Compound & Case & Functional & Remark & Log10 of the net rate per site in s⁻¹, ignoring competing reactions (150 °C) & Log10 of the net rate per site in s⁻¹, ignoring competing reactions (250 °C) & Log10 of the net rate per site in s⁻¹, ignoring competing reactions (350 °C) \\
\hline
amorphous SiO2 with 4.1 OH/nm² & reaction O-H* + Mo(PhEt)2 → O-Mo(PhEt)(PhEt·H)* (Mo(PhEt)2 = bis(ethylbenzene)molybdenum) at a full inhibitor layer of (dimethylamino)trimethylsilane (bound by SiMe3(NMe2) + H* → SiC3H9* + C2H7N; 2.8 per nm²), less one molecule per cell,, 1.45 nm² cell, gas at 10 Pa & transition-state theory on HSE06-D3(BJ)//r2SCAN+rVV10 & not checked against measurements; a spectator ligand has slipped on or left its metal; from a constrained structure, not a true saddle; one patch of a glass that a learned potential made; the slab has a lower form; with estimated vibrations & -23.6 & -19.5 & -17.7 \\